Simulation summary

Formula	Space group	System	Functional	Remark	Result
Co2AlSi	Fm-3m	neutral Co-on-Al antisite, 32-atom cell	PBEsol+DMFT	-	largest screened d-shell local moment in the paramagnetic phase 1.198 Bohr magnetons; maximum instantaneous local moment of a d shell 1.672 Bohr magnetons
francium lithium indium chloride (Fr2LiInCl6)	Fm-3m	neutral lithium vacancy, 40-atom supercell, referenced to the pure elements	r2SCAN+D4	-	formation energy E_f 4.78 eV
Au-Ag compound Au4Ag5	I4/mmm	(110) slab, d_slab = 12.2 Å	r²SCAN	-	electronic density of states near the Fermi level (within about 0.2 eV) 0.277 states/eV per atom
TiSi7C8	P3m1	N substituting for C (site 4 of 8), 12.5% N	TPSS	-	computed max. energy gap near E_F 0.384 eV; computed ε(lowest unoccupied) − ε(highest occupied) 0.000 eV
In3Ga2As2Sb3(11-20) surface	R3m	d_slab = 8.8 Å	SOGGA	doubtful: it includes the strain energy of another functional's geometry	E_surf 0.49 J m-2
HfNb2Cr2N5	R3m	Fe substituting for Cr (site 1 of 2), 1 in 8	r2SCAN+rVV10	doubtful: the cells may differ in a second way, such as a distortion that only some of them made, so their differences needn't come from the stated change	electronic density of states near the Fermi level (within about 0.4 eV) 0.329 states/eV per atom; spin polarisation near the Fermi level -1.84 %; net magnetic moment of the simulation cell (spin only) 21.52 Bohr magnetons
ZrTaC2	C2/m	(010) surface, 4.8 Å film	MACE-MPA-0 (machine-learned potential)	-	E_surf 3.13 J m-2
rubidium cadmium fluoride (Rb2CdF4)	I4/mmm	(001) slab, d_slab = 6.9 Å	r2SCAN+rVV10	-	E_vac − E_CBM 1.23 eV